HSE06 run on β-Ga2O3 (C2/m), interstitial iron (Fe_i) (remark: a lower state may be missing; less sure for a partly filled d or f shell; a charge may not be stable; the carriers may be the host's own; the host's gap may be too narrow; this method missed its lab check) finished: E(4+/3+) - E_VBM = 0.01 eV, E_CBM - E(4+/3+) = 4.22 eV
ωB97M-V/SMD//B3LYP-D4 run on the aqueous oxidation of the In-N bond of In(OH)2(H2O)-NH2 (a cluster model of InN) by Br2, 3 further explicit waters, etchant at 1 mol/L, multistep oxidation (remark: this method missed its lab check; includes the metal's uptake of water; the metal may hold too few waters) finished: Gibbs energy of the first intermediate relative to the separated reactants (with the bond whole and no new group other than water on the metal, 25 °C) = 1.7 kJ/mol, Gibbs energy of the second intermediate relative to the separated reactants (with the bond whole and no new group other than water on the metal after the oxidant has split, 25 °C) = -27.8 kJ/mol, ΔG(isolated reactants → TS3) at 25 °C with the In-Br bond forming in TS3 = -3.8 kJ mol⁻¹, Gibbs energy of the third intermediate relative to the separated reactants (with the bond whole and a new group other than water on the metal after the oxidant has split, 25 °C) = -40.0 kJ/mol, relative Gibbs energy of TS4 (In-N bond breaking, 25 °C, separated reactants set to zero) = -9.2 kJ mol⁻¹, relative free energy of the product complex (PC) at 25 °C, with the sum of the isolated reactants set to zero = -59.4 kJ mol⁻¹
ωB97X-D3(BJ) run on gaseous MgBr⁺, singlet, cation of: magnesium monobromide finished: net atomic charge of magnesium in the Hirshfeld scheme = 1.15 e, net atomic charge of bromine in the Hirshfeld scheme = -0.15 e
r²SCAN+rVV10 run on clean Si(111)-2×2 with adatoms, band of the antisymmetric Ge-H stretch of GeH3 bonded to Si (2 modes per cell) at the reacting site after the step GeH4(g) → GeH3* + H* (at an adatom and the nearest rest atom (bare Si and bare Si)), 1.5 nm² cell (remark: not checked against measurements; this method's intensities are noisy on Si and Ge, and weak ones by twofold or more; the product may have lower forms) finished: out-of-plane IR intensity per cell = 1.0 km/mol
r²SCAN run on amorphous InGaZnO4 cooled from the melt at 270 K/ps, O atom (bonded to 1 In and 2 Ga at 1.86 to 2.22 Å), defect-free, quenched sample 7 (remark: such values missed their lab check; a learned potential made the glass) finished: ¹⁷O quadrupole coupling constant (C_Q) = 5.57 MHz, electric field gradient asymmetry parameter = 0.21
transition-state theory on optB88-vdW//r²SCAN+rVV10 run on amorphous HfO2 surface bearing 6.7 OH groups per nm², reaction [C6H13S]* + Hf(NMe2)4 → NMe2* + [C6H13S]Hf(NMe2)3 (Hf(NMe2)4 = tetrakis(dimethylamido)hafnium) at a full inhibitor layer of hexanethiol (bound by HexSH + OH* → C6H13S* + H2O; 4.2 per nm²), less one molecule per cell,, 1.19 nm² cell, gas at 10 Pa (remark: not checked against measurements; from a constrained structure, not a true saddle; in the adsorbed product the ligand only bridges to the surface; one patch of a glass that a learned potential made; the constraint may raise the top; with estimated vibrations) finished: log10 of the rate constant of the reverse reaction in s⁻¹ at 250 °C = 10.1
r²SCAN+rVV10 run on Mo(CO)6 on the clean, siloxane-closed (0001) surface of α-quartz SiO2, coverage 0.70 per nm², intact (remark: not checked against measurements) finished: adsorption energy (negative if bound) = -0.37 eV
r²SCAN run on Mo (Im-3m), in uniaxial strain normal to (111), lateral lattice held (remark: past the first instability in r2SCAN) finished: bond length d of the most stretched Mo–Mo pair at a tensile strain of 33% = 3.630 Å, bond length d of the most stretched Mo–Mo pair at a tensile strain of 36% = 3.712 Å, bond length d of the most stretched Mo–Mo pair at a tensile strain of 39% = 3.794 Å, bond length d of the most stretched Mo–Mo pair at a tensile strain of 42% = 3.875 Å, bond length d of the most stretched Mo–Mo pair at a tensile strain of 45% = 3.957 Å, bond length d of the most stretched Mo–Mo pair at a tensile strain of 48% = 4.039 Å
transition-state theory on optB88-vdW//r²SCAN+rVV10 run on clean (100)-oriented TiN surface, reaction Mo(PhEt)2 → C16H19Mo* + H* (by C-H scission, on the surface's metal atoms; Mo(PhEt)2 = bis(ethylbenzene)molybdenum) at a full inhibitor layer of acetylacetone (enol) (bound by Hacac → C5H7O2* + ½ H2; 3.4 per nm²), less one molecule per cell,, 1.78 nm² cell, gas at 10 Pa (remark: not checked against measurements; its electronic state is in doubt; with estimated vibrations) finished: Arrhenius activation energy referenced to the adsorbed state at 250 °C = 1.94 eV, log10 of the first-order rate constant for reaction of the adsorbed species, in s⁻¹, at 250 °C = -5.9, log10 γ (γ = reaction probability per collision) at 250 °C = -16.3
a collision-limit estimate on ωB97M-V//PBE0-D3(BJ) run on the gas-phase reaction MoCl5(PMe3) → MoCl5 + PMe3 (remark: not checked against measurements) finished: log10 of an upper bound on the high-pressure rate constant in s⁻¹ at 200 °C = 3.0, log10 of an upper bound on the high-pressure rate constant in s⁻¹ at 300 °C = 5.7, log10 of an upper bound on the high-pressure rate constant in s⁻¹ at 400 °C = 7.6
ωB97M-V//ωB97X-D3(BJ) run on gas-phase dissociation SnH(OMe)2⁻ → SnH(OMe)⁻ + OCH3 (remark: not checked against measurements) finished: dissociation energy at 0 K = 3.41 eV
LAK on r²SCAN geometries run on amorphous oxide of In and Ga in the atomic ratio 3:1, In atom (bonded to 5 O at 2.11 to 2.18 Å), defect-free, quenched sample 2 (remark: such values missed their lab check, which had only other elements; a learned potential made the glass; the sign means little, as η is near 1) finished: indium-115 quadrupolar coupling C_Q = -182 MHz
PBE0-D3(BJ) run on the gas-phase reaction Cr(CO)5(NH3) → Cr(CO)4(NH3) + CO finished: initial-state Cr-C bond length for the ligand that is lost = 1.885 Å, total Wiberg-Mayer bond order to the dissociating ligand = 0.81, compliance-based force constant of the bond that breaks = 235 N/m, atoms-in-molecules (AIM) charge on the leaving ligand in the reactant = -0.25 e, unrelaxed electronic dissociation energy = 191 kJ mol⁻¹
r²SCAN on r²SCAN+rVV10 geometries run on a-Si:H with 10 at.% H (H12Si108 model), one CO molecule, at one cell's lowest site, centred 2.21 Å from the nearest atom of the undisturbed glass, closest contact C to H 2.39 Å (remark: not checked against measurements; a learned potential made the glass; for the intact gas, which may also react with the glass) finished: energy of solution from the gas phase (negative if energetically favourable) = 0.30 eV
a collision-limit estimate on r²SCAN-D4//PBE0-D3(BJ) run on the gas-phase reaction ZrCp2F2 → ZrCp2F + F (remark: not checked against measurements) finished: log10 of an upper bound on the high-pressure rate constant in s⁻¹ at 200 °C = -46.1, log10 of an upper bound on the high-pressure rate constant in s⁻¹ at 300 °C = -34.9, log10 of an upper bound on the high-pressure rate constant in s⁻¹ at 400 °C = -27.1
transition-state theory on ωB97M-V//r²SCAN+rVV10 run on AlN(10-10) with NH2 on every surface Al and H on every surface N, one per atom, reaction N-AlMe2* + NH3 + NH3 → N-AlMe(NH2)* + CH4 + NH3 (co-reactant's ligand exchange; following N-H* + AlMe3 → N-AlMe2* + CH4; the grafted Al is bonded to one N and one NH2 of the surface), 0.93 nm² cell (remark: r2SCAN+rVV10 missed its lab check on barriers; a higher saddle may lie on the way) finished: log₁₀ of the first-order rate constant for reaction from the adsorbed state, in s⁻¹, at 100 °C = -17.8, log₁₀ of the first-order rate constant for reaction from the adsorbed state, in s⁻¹, at 200 °C = -11.8, log₁₀ of the first-order rate constant for reaction from the adsorbed state, in s⁻¹, at 300 °C = -7.8, log₁₀ of the first-order rate constant for reaction from the adsorbed state, in s⁻¹, at 400 °C = -5.0